| Formula | Symmetry | Theory | Remark | Elastic Debye temperature θD [K] | measured |
|---|---|---|---|---|---|
| AlB2-type WB2 | P6/mmm | r²SCAN | - | 568.5 | - |
| TiRhCoGa | F-43m, #216 | GGA-PBEsol | not the ground state | 366.1 | - |
| Pb3Cd3S2Se4 | P-3m1 | r²SCAN | - | 223.2 | - |
| Al₅N₃As₂ | C2, #5 | SevenNet-0 (machine-learned potential) | - | 471.4 | - |
| CuAu-type CuGaS₂ | - | GGA-PBEsol | - | 358.5 | CuGaS2 (I-42d): Debye temperature = 356 K (T to 0 K limit) |
| Ti₃Nb₂Cr₂ | C2/m, #12 | GGA-PBEsol | - | 263.3 | - |
| SrSnS₂ | R-3m, #166 | PET-OMAD-S (machine-learned potential) | - | 293.3 | - |
| Ca2NbO3 | C2/m | PET-OMat-S (machine-learned potential) | - | 551.6 | - |
| TlNa₄Cl₅ | Immm, #71 | HSE | - | 217.9 | - |
| Sc₂NAs | R-3m, #166 | GGA-PBEsol | - | 441.4 | - |
| Nb2NiAs | P21/m | r²SCAN | - | 442.4 | - |
| ordered In₀.₅Ga₀.₅BAs₂ | Cm, #8 | PET-MAD-S 1.6 (machine-learned potential) | - | 399.4 | - |
| Cs2NiF4 | I4/mmm | HSE | - | 218.1 | - |
| RbLiTeBr4Cl2 | C2 | GGA-PBEsol | - | 121.4 | - |
| RbCdCl₂Br | P4/mmm, #123 | BLYP | - | 187.7 | - |
| Ba₂BiBr | R-3m, #166 | GGA-PBEsol | - | 141.9 | - |